Calculated properties

- the transition state of the gas-phase protolysis Zn(CH3)2 + HCl → Zn(CH3)Cl + CH4, singlet path: ωB97X-D3(BJ) magnitude of the imaginary vibrational frequency 993 1/cm, net Hirshfeld charge on the first reactant moiety 0.16 e
- 4H-silicon carbide, $\mathrm{O_{C}}$–$\mathrm{V_{Si}}$ complex, hk pair with h on the C sublattice and k on the Si sublattice, net magnetic moment 1 μB when the charge is +1 and 2 μB when it is 0: DD-r2SCAN (remark: may be a broken-symmetry spin state; such values missed their lab check) ΔE$_{rel}$ at q = +1, initial geometry q = 0 0.29 eV, mean number of phonons emitted (Huang–Rhys factor) on relaxing in charge state +1 from the charge 0 geometry 4.2, effective vibrational energy ħΩ of the charge +1 state along the +1/0 configuration coordinate 58 meV, ΔE$_{rel}$ at q = 0, initial geometry q = +1 0.27 eV, mean number of phonons emitted (Huang–Rhys factor) on relaxing in charge state 0 from the charge +1 geometry 4.0, effective vibrational energy ħΩ of the charge 0 state along the +1/0 configuration coordinate 56 meV